First-principles data

Ta₈Nb₅ (space group P1̄), neutral V_Ta center (site 3 of 4), 26-atom cell by DFT (PBEsol) -> DOS near E_F (about ±0.4 eV) 1.319 states/eV per atom
Hf₄VN₄ (space group I4/m), (100) surface plane, 6.9 Å film by DFT (r2SCAN) -> surface formation energy 2.09 J/m²
SnTe₃ (space group P4/nmm), (101) surface plane, 8.3 Å film by DFT (PBEsol) -> surface formation energy 0.34 J/m²
Ti2Ru (space group Cmcm), (010) surface, 13.2 Å film by BEEF-vdW -> DOS near E_F (about ±0.2 eV) 1.145 states/eV per atom
Ag₂In₂Sn (space group P4/mbm), (100) surface plane, 12.3 Å film by MACE-MPA-0 (machine-learned potential) (remark: doubtful: the cells may differ in a second way, such as a distortion that only some of them made, so their differences needn't come from the stated change) -> surface formation energy 0.43 J/m²
Fr₃KBr₄ (space group Cmmm) by DFT (PBEsol) -> heat of formation -1.80 eV/atom
AgCuO₂ (space group P2₁/c), (001) surface plane, 9.6 Å film by PBEsol+D3 -> vacuum work function 5.58 eV
Ta₂Nb₂Mn (space group I4/mmm), (101) surface plane, 12.4 Å film by vdW-DF-cx (remark: doubtful: it includes the strain energy of another functional's geometry) -> surface formation energy 3.21 J/m²
V₂TaMoS₈ (space group P6̄m2), Sb_S center (site 4 of 4), 1 in 24 by PET-OMat-S (machine-learned potential) (remark: doubtful: it includes the strain energy of another functional's geometry) -> substitution energy 2.13 eV
SnGe₇Se₃Te₅ (space group Pm), P_Te center (site 2 of 5), 1 in 10 by DFT (PBEsol) -> substitution energy 0.42 eV
InGa₃N₃As (space group Cm), (010) surface plane, 5.2 Å film by DFT (r2SCAN) -> CBM depth below vacuum 4.59 eV
MoNi₂Si₂ (space group P4/mbm), (100) surface plane, 16.8 Å film by hybrid DFT (HSE06) -> calculated energy gap 0.00 eV